{"formula": "cubic RhAsTe", "sg": "P213, cubic", "xc": "r2SCAN+D3(BJ)-ATM", "enthalpy of formation [eV atom⁻¹]": -0.58}